| compound | symmetry | system | functional | remark | result |
|---|---|---|---|---|---|
| Mg$_6$ZnAl | P-6m2, no. 187 | Hg atom occupying an Al lattice site, 1 of 6 replaced | r²SCAN | - | ΔE$_{sub}$ -0.72 eV |
| Si2CGe | Cm | neutral Si vacancy (site 8 of 8), 48-atom cell, from the pure elements | r²SCAN | - | defect formation energy 0.07 eV |
| rock-salt gallium(II) telluride | - | - | TM | - | DOS within ~0.4 eV of E$_F$ 0.393 states/eV per atom |
| ZrNbCN | P3m1 | - | PBEsol | - | B$_0$ 273 GPa |
| Au$_2$Zn$_2$In | I4/mmm, no. 139 | - | r²SCAN+SOC | - | DOS within ~0.4 eV of E$_F$ 0.315 states/eV per atom |
| SnTiO$_3$ | - | neutral Sn-on-Ti antisite in a sheet, calculated in a cell of 30 atoms | r²SCAN | - | ionisation energy 5.80 eV |
| LiLuNiSn | F-43m, no. 216 | neutral O in an interstitial position, calculated in a cell of 32 atoms | WC | - | calculated energy of the lowest unoccupied state relative to the highest occupied state 0.156 eV |
| Cd$_6$HgTe$_7$ | R3m, no. 160 | neutral Cd-site vacancy (site 6 of 6), 42-atom supercell, elemental reference states | r²SCAN+D4 | doubtful: it includes the strain energy of another functional's geometry | defect formation energy 2.85 eV |
| InGaS2Se | Cm | - | r²SCAN+SOC | - | hole effective mass m$_h$* harmonically averaged over directions 0.916 m_0 |
| Ta$_3$Nb$_2$Mo$_2$P$_7$ | P3m1, no. 156 | neutral P-site vacancy (site 6 of 7), 42-atom supercell, elemental reference states | PET-MAD-S 1.6 (machine-learned potential) | - | defect formation energy 3.88 eV |
| LaNiZn | P-62m, no. 189 | - | optB88-vdW | - | DOS within ~0.4 eV of E$_F$ 0.682 states/eV per atom |
| LaZn$_3$In | C2/m, no. 12 | Mg atom occupying a Zn lattice site (4-fold site), 1 of 18 replaced | HSE06 | - | DOS within ~0.4 eV of E$_F$ 0.378 states/eV per atom |
| TaNb$_2$Ag$_6$ | R-3m, no. 166 | - | PBEsol | - | DOS within ~0.4 eV of E$_F$ 0.382 states/eV per atom; VRH shear modulus G 70.38 GPa; isotropic Young's modulus in the Voigt–Reuss–Hill (VRH) scheme 184.7 GPa; ω$_{max}$(Γ) of the simulation cell 209.9 cm-1; alloy formation enthalpy from the P6/mmm parent compounds NbAg$_2$ and TaAg$_2$ -0.324 meV/atom; polycrystalline Poisson's ratio ν (Hill average) 0.312 |
| Ca$_2$ZnNAs | P2$_1$/m, no. 11 | (1 0 0) surface, d$_{slab}$ = 19.0 Å | r²SCAN | - | calculated bandgap 0.91 eV |
| VSb$_3$Rh$_{12}$ | Im-3m, no. 229 | - | PET-OMAD-S (machine-learned potential) | - | VRH shear modulus G 105.4 GPa; isotropic Young's modulus in the Voigt–Reuss–Hill (VRH) scheme 273.0 GPa; ω$_{max}$(Γ) of the simulation cell 232.7 cm-1; alloy formation enthalpy from the Pm-3m parent compounds VRh$_3$ and SbRh$_3$ 0.051 meV/atom; polycrystalline Poisson's ratio ν (Hill average) 0.294; v$_L$ (polycrystal) 5.532 km s⁻¹ |
| Ca$_5$Pt$_2$ | C2/c, no. 15 | (0 0 1) surface, d$_{slab}$ = 11.2 Å | HSE06 | - | DOS within ~0.2 eV of E$_F$ 0.411 states/eV per atom |
| MoFePtNi | I-4m2 | (100) surface, 7.2 Å film | BEEF-vdW | doubtful | magnetic moment 0.54 μB/atom |
| La$_5$In$_3$O | Fmmm, no. 69 | Pb atom occupying an In lattice site (9-fold site), 1 of 12 replaced | PBEsol | - | ΔE$_{sub}$ -0.42 eV |
| MoRuAl$_4$ | Cmmm, no. 65 | (1 0 0) surface, d$_{slab}$ = 9.0 Å | r²SCAN | - | E$_{surf}$ 1.67 J m-2 |
| Y5Te | P4/mmm | (110) surface, 10.7 Å film | PBEsol | - | calculated bandgap 0.00 eV |
| Pd$_5$Zn$_4$Al | P4/mmm, no. 123 | - | PET-OMat-S (machine-learned potential) | - | average volume per atom 14.5 Å³ per atom |
| ordered SnS$_{0.2}$Se$_{0.8}$ | C2/m, no. 12 | (1 0 0) surface, d$_{slab}$ = 18.1 Å | r²SCAN | doubtful: the cells may differ in a second way, such as a distortion that only some of them made, so their differences needn't come from the stated change | E$_{surf}$ 0.18 J m-2 |
| RbMgIrCl$_6$ | P312, no. 149 | neutral Cl-site vacancy, calculated in a cell of 27 atoms | PBEsol+SOC | - | net magnetic moment of the simulation cell (spin only) 0.924 Bohr magnetons; largest local magnetic moment (spin contribution) 0.600 Bohr magnetons; largest single-atom μ$_{orb}$ (magnitude) 0.319 Bohr magnetons |
| Fe$_4$Pd$_5$ | I4/mmm, no. 139 | - | EAM (force field) | - | average volume per atom 13.4 Å³ per atom |